Task: estimate the GGA-PBEsol result for Mn$_2$NiSn (P4/mmm, no. 123).
Answer: DOS near E$_F$ (about ±0.2 eV) 0.875 states/eV per atom, average band velocity magnitude at E$_F$ 2.381 10⁵ m/s, electron spin polarization in an energy window around E$_F$ -23.09 % and largest atomic spin magnetic moment 2.760 Bohr magnetons

Q: What does GGA-PBEsol give for TiRh (P4/mmm, no. 123) (ε$_{biax}$ = +1% in the (001) plane)?
A: The DOS near E$_F$ (about ±0.2 eV) is 1.255 states/eV per atom, the average band velocity magnitude at E$_F$ is 3.575 10⁵ m/s and the mean in-plane stress σ$_∥$ (positive = tensile) is 1.723 GPa.